{"compound": "Ga₂Lu₂N₇Sc₃", "space_group": "No. 107", "method": "HSE", "computed energy band gap [eV]": 1.05}
{"compound": "HgS₆Zn₅", "space_group": "No. 1", "method": "r²SCAN", "volume per atom [Å³ per atom]": 18.6}
{"compound": "AlNbO₄ (aluminum niobate)", "space_group": "No. 13", "method": "GGA-PBEsol", "B0 [GPa]": 211}
{"compound": "BiO₃Ru", "space_group": "No. 221", "method": "r²SCAN", "average DOS within approximately ±0.2 eV of the Fermi level [states/eV per atom]": 0.582, "DOS spin polarization near EF [%]": -73.60, "largest single-site spin moment (m_max) [μB]": 0.864}